Computed values

HSE06 ΔSCF on r²SCAN geometries run on bixbyite Y2O3, Al_Y–Al_Y pair, charge 0, on the Y site with 6 O at 2.25 to 2.33 Å and the Y site with 6 O at 2.28 Å, atom: O with 1 Al at 1.86 Å and 2 Y at 2.21 to 2.26 Å, 1.9 Å from the defect (remark: such values missed their lab check) finished: ΔBE(O 1s) vs. defect-free bulk = -0.48 eV
HSE06 ΔSCF on r²SCAN+rVV10 geometries run on pristine (-111) facet of m-ZrO2, C atom (in C12H10Co2O6; bonded to O and Co; one of 5 alike) of reacted dicobalt hexacarbonyl tert-butylacetylene (rearranged), coverage 0.75 per nm² (remark: not checked against measurements; other products may be lower; less sure, as electrons probably drifted into a level that the hole pulls down) finished: core-level C 1s binding-energy shift (relative to C bonded to O and Co in gaseous CCTBA, a mean over 6 such atoms) = -0.19 eV
r²SCAN+rVV10//rev-vdW-DF2 run on reaction Co(EtCp)2(g) + AlCl3(g) + 13/2 H2(g) → CoAl(s) + 7 C2H4(g) + 3 HCl(g) (remark: this method missed its lab check, putting depositions too far uphill) finished: ΔE_el for the reaction = 4.06 eV, Gibbs free energy of reaction at 200 °C and 1 bar partial pressure of each gas = 2.64 eV, Gibbs free energy of reaction at 300 °C and 1 bar partial pressure of each gas = 2.24 eV, Gibbs free energy of reaction at 400 °C and 1 bar partial pressure of each gas = 1.86 eV
LAK on r²SCAN geometries run on a-InGaZnO (In:Ga:Zn = 2:1:2), O atom (bonded to 2 In and 2 Zn at 1.97 to 2.18 Å), defect-free, quenched sample 7 (remark: such values missed their lab check; a learned potential made the glass) finished: ¹⁷O quadrupolar coupling constant C_Q = -1.78 MHz
RPBE run on C1 Si1 [F-43m, cubic], in biaxial tension in (100), equal strains in the plane, free along its normal finished: mean in-plane Cauchy stress at a biaxial strain of 24% = 47.8 GPa, mean in-plane Cauchy stress at a biaxial strain of 26% = 48.5 GPa, mean in-plane Cauchy stress at a biaxial strain of 28% = 48.7 GPa, mean in-plane Cauchy stress at a biaxial strain of 29% = 47.9 GPa, mean in-plane Cauchy stress at a biaxial strain of 30% = 43.5 GPa
r²SCAN ΔSCF on r²SCAN+rVV10 geometries run on OH- and H-passivated Si(100)-2×1 (one of each per dimer, OH lining one side of the row and H the other), F atom (bonded to Si of the surface; one of 2 alike) of reacted SF4 (split into F2S (with no bond to the surface) and 2 × F (on Si)), coverage 0.85 per nm² (remark: not checked against measurements; the surface is metastable, as it has a lower form; other products may be lower) finished: F 1s BE shift from the 4-atom average of F bonded to S in gas-phase SF4 = -3.59 eV, initial-state contribution to the F 1s core-level shift relative to F bonded to S in gaseous SF4, a mean over 4 such atoms = -1.72 eV, ΔE_FS(F 1s) relative to the mean over 4 F atoms bonded to S in gaseous SF4 = -1.87 eV
r²SCAN+rVV10//rev-vdW-DF2 run on dissociation of adsorbed Ir(acac)3 into Ir(CH3C(O)CC(CH3)O)(acac)2* and H* over Ir(211) at a precoverage of 5.5 H atoms per nm², 1.82 nm² cell, acac: acetylacetonate (remark: the same calculation in rev-vdW-DF2 missed its lab check on clean surfaces' barriers) finished: E_TS − E_IS, with the adsorbed reactant as initial state = 1.02 eV, ΔE_TS relative to the clean surface (gas-phase reference for both) = 1.85 eV
RPBE on rescaled r²SCAN geometries run on N1 Ti1 [Fm-3m, cubic], cleavage through a sheet of Cl on N sites in the (100) plane, 2.79 Cl per nm² or 1 per 4 primitive cells of the plane, neutral cell, cut between atomic planes 2.12 Å apart, with Ti and N outermost on both sides (remark: not checked against measurements) finished: change in rigid work of separation per Cl atom relative to the pure crystal = -1.37 eV, maximum traction under rigid separation (estimated at the r2SCAN peak-traction opening) = 21.2 GPa, relative change in cohesive strength vs. the pure crystal (estimated at the r2SCAN peak-stress separation) = -21.2 %